Calculated properties

| Compound | Symmetry | System | Functional | Remark | Result |
|---|---|---|---|---|---|
| cubic Zr4Co7Ge6 | Im-3m | - | r²SCAN | doubtful: it includes the strain energy of another functional's geometry | ΔEf -0.6 eV atom⁻¹ |
| cubic CaSiO3 perovskite | Pm-3m | -1.5% biaxial strain in the (001) plane | r²SCAN | - | strain energy Es 5.881 meV/atom; mean in-plane stress (negative in compression) -6.658 GPa |
| orthorhombic Cu2Bi2HfO4SeS | Cmcm | - | GGA-PBEsol | - | average electron effective mass 0.23 m0 |
| triclinic Al5GaN5As | P1 | +1.2% (001) biaxial strain | DD-PBE0 | - | calculated Eg^dir 2.114 eV |
| trigonal VWZn | P3m1 | -1% (11-20) biaxial strain | SevenNet-0 (machine-learned potential) | - | cell volume per atom 15 Å³/atom |
| monoclinic ordered RbTe0.75Se0.25 | Pm | +3% (001) biaxial strain | GGA-PBEsol | - | harmonic average of the effective mass of holes over crystal directions 0.607 m0; strain energy Es 4.951 meV/atom; mean in-plane stress (negative in compression) 0.671 GPa |
| cubic CrIr7 | Fm-3m | - | r²SCAN | doubtful; without LO-TO splitting | highest optical phonon frequency at Γ 212 cm-1 |
| tetragonal Co2CuIn | P4/mmm | - | r²SCAN | - | total magnetic moment per atom 0.9 μB per atom |